DFT results

Task: estimate the DFT-r2SCAN result for Si replacing Co at the coincidence-site interface joining the (001) face of B20 CoSi to the (0001) face of Ru (1 antisite/0.96 nm², supercell matching 5:15 surface cells, rotation θ = 11.6°, ε(Ru) = 2.5%, -1.4%) (remark: not checked against measurements; an idealized interface, with no sites tried inside the Ru; r2SCAN probably overstates its magnetism; the host has moments that may be an artifact; the interface was relaxed in a higher electronic state).
Answer: lowest segregation energy, referenced to a substitutional site in bulk CoSi (negative values favour segregation) -2.37 eV

Task: estimate the DFT-r2SCAN result for Ti substituting for Co at the coincidence interface between O-terminated α-quartz SiO2(0001) and B20 CoSi(001) (solute at an Co site, 1.3 Å from the interface plane, 1.54 nm² of interface per solute atom, matching 8:7 surface unit cells, rotated 0°, SiO2 at 2.9% and 1.8% strain) (remark: not checked against measurements; an idealized interface, with no sites tried inside the SiO2; the partner has distorted; r2SCAN probably overstates its magnetism; the host has moments that may be an artifact; the interface was relaxed in a higher electronic state).
Answer: energy change on moving the solute from a substitutional site in bulk CoSi to the segregation site -2.59 eV